Calculated properties

1. Hf2IrNi [No. 123]: DFT-PBEsol N(E) within ~0.2 eV of EF 0.813 states/eV per atom, Fermi-surface average of vF 3.624 10⁵ m/s
2. PtPdNi2Si4 [Pm], -2.4% biaxial strain in the (010) plane: DFT-PBE N(E) within ~0.2 eV of EF 0.325 states/eV per atom, strain-induced change in total energy 7.845 meV/atom, average in-plane stress (σxx + σyy)/2 (tensile > 0) -3.457 GPa
3. Fe2CoNi [No. 47]: DFT-PBEsol N(E) within ~0.2 eV of EF 1.100 states/eV per atom, Fermi-surface average of vF 2.800 10⁵ m/s, spin polarization P close to the Fermi level -37.72 %, largest single-site spin moment (m_max) 2.489 μB
4. InNbS2Se2 [Pm], -0.75% uniaxial strain along [001]: rev-vdW-DF2 N(E) within ~0.2 eV of EF 0.232 states/eV per atom, strain-induced change in total energy 0.373 meV/atom, uniaxial tensile stress (negative in compression) -0.365 GPa
5. InGa2AlSe6 [No. 146], +0.8% biaxial strain in the (0001) plane: DFT-PBEsol (remark: doubtful) N(E) within ~0.2 eV of EF 0.015 states/eV per atom
6. fluorite-type Al2Cu, -0.5% biaxial strain in the (111) plane: DFT-PBE N(E) within ~0.2 eV of EF 0.284 states/eV per atom, Fermi-surface average of vF 11.28 10⁵ m/s, strain-induced change in total energy 0.511 meV/atom, average in-plane stress (σxx + σyy)/2 (tensile > 0) -1.004 GPa
7. ZrCd2 [No. 139], +1.5% biaxial strain in the (001) plane: DFT (LDA) N(E) within ~0.2 eV of EF 0.663 states/eV per atom, Fermi-surface average of vF 5.198 10⁵ m/s
8. Sn2C3Si3 [Cm]: DFT-r2SCAN N(E) within ~0.2 eV of EF 0.100 states/eV per atom